## Bi₄WO₈Te (Pnc2)
r2SCAN results
calculated band gap: 0.4 eV

## TiTaN₂ (P6₃/mmc)
r2SCAN results
remark: the magnetic order is undecided
largest atomic moment: 0.28 μB
magnetisation: 0.13 T
size of the spin polarisation at Fermi level: 5 %
lead of parallel spins over the best other order: 2 meV per magnetic atom

## NaAg₃Ti₂Se₆ (Cm)
G0W0 from r2SCAN results
lifetime of electrons 15 eV above the conduction bottom by G0W0: 0.47 fs

## EuTa₂O₆ (Pnma), temperature: 300
HSE06 results
remark: without scattering by spins
lattice thermal conductivity in its best direction at 300 K by the Boltzmann equation in HSE06: 8.24 W/(m K)
mean lattice thermal conductivity with one isotope of each element at 300 K by the Boltzmann equation in HSE06: 5.07 W/(m K)
lattice thermal conductivity along a at 300 K by the Boltzmann equation in HSE06: 3.29 W/(m K)
lattice thermal conductivity along b at 300 K by the Boltzmann equation in HSE06: 8.24 W/(m K)
lattice thermal conductivity along c at 300 K by the Boltzmann equation in HSE06: 3.40 W/(m K)

## Sb4SeS5 (Pmn21), carriers: electrons
HSE06 with spin-orbit coupling where it matters, at 300 K results
density-of-states mass of the electrons in HSE06: 1.46 mₑ

## TaSbO4 (Cc)
r2SCAN with the gap of HSE06, with independent particles results
film's extinction coefficient k at 365 nm: 0.00
film's refractive index n at 365 nm: 2.51

## Mg₂GeTe₄ (Pnma), gap: HSE06, wavelength: 248, period: 100, width: 30, height: 150
an index that was given by hand results
remark: with an index that was given by hand
wire-grid extinction ratio at 248 nm: 62.9 dB
wire-grid transmittance at 248 nm: 41 %
film's refractive index n at 248 nm: 2.78
film's extinction coefficient k at 248 nm: 1.62

## ZnGa₂GeN₄ (Pc)
r2SCAN results
lattice thermal conductivity in its best direction at 300 K by the Boltzmann equation in r2SCAN: 97.29 W/(m K)

## LiSbSe2 (Fd-3m), carriers: both
HSE06 results
electron mass in HSE06, in the lightest direction: 0.31 mₑ
electron mass in HSE06, in the heaviest direction: 0.31 mₑ
assured density-of-states mass of the electrons in HSE06: 0.59 mₑ
complexity factor of the electrons in HSE06: 11.3
assured complexity factor of the electrons in HSE06: 1.3
least vertical distance from the electrons' band to the next, near its edge, in HSE06: 0.26 eV

## ReAlSi (Fdd2)
r2SCAN results
shear modulus: 143 GPa
Young's modulus: 356 GPa

## Pd₅Au₂O₈ (C2/m)
r2SCAN results
magnetic moment: 0.0 μB per atom

## NaBi₃S₄ (Pm-3m)
r2SCAN+rVV10 results
density: 6.66 g/cm³
cohesive energy: 3.11 eV/atom
states at Fermi level: 0.56 per eV per atom

## Bi2ZrO4F2 (I4/mmm), start: r²SCAN
G0W0 from r2SCAN results
least direct gap by G0W0 from r2SCAN: 4.89 eV
excess of the least direct gap over the band gap by G0W0 from r2SCAN: 0.44 eV

## Tl2PdSe2 (Pbam), temperature: 300
r2SCAN results
remark: without scattering by electrons
lattice thermal conductivity in its best direction at 300 K by the Boltzmann equation in r2SCAN: 1.00 W/(m K)
mean lattice thermal conductivity with one isotope of each element at 300 K by the Boltzmann equation in r2SCAN: 0.56 W/(m K)
lattice thermal conductivity along a at 300 K by the Boltzmann equation in r2SCAN: 0.33 W/(m K)
lattice thermal conductivity along b at 300 K by the Boltzmann equation in r2SCAN: 0.31 W/(m K)
lattice thermal conductivity along c at 300 K by the Boltzmann equation in r2SCAN: 1.00 W/(m K)

## Sn₂GeTe₃ (P3m1)
r2SCAN results
density: 6.15 g/cm³
energy above competing phases: 24 meV/atom
cohesive energy: 3.04 eV/atom

## MgGa(CN2)2F (P-1)
r2SCANh results
remark: without LO-TO splitting
highest zone-center phonon: 2199 cm⁻¹

## Be2B2O5 (P21)
r2SCAN results
magnetic moment: 0.0 μB per atom

## AgMgBeAlTe₄ (I-4)
r2SCAN+rVV10 results
density: 4.90 g/cm³
energy above competing phases: 16 meV/atom
cohesive energy: 3.38 eV/atom

## LiSnB6 (Cmce)
TASK results
calculated excess of the least direct gap over the band gap in TASK: 0.16 eV

## Sr3CaAl2Ir2SbAsO6 (Pc), no spin
r2SCAN results
formation energy: -2.4 eV per atom

## NaLaAlSbO₆ (R3)
r2SCAN results
electronic permittivity by r2SCAN: 3.86

## CsZnInTe₃ (C2/c)
r2SCAN+rVV10 results
magnetic moment: 0.0 μB per atom

## VZn₅ (Cmmm)
r2SCAN results
volume: 14 Å³ per atom

## TlCuPTeSe₂ (P2₁/c)
r2SCAN results
shear modulus: 8 GPa
Young's modulus: 22 GPa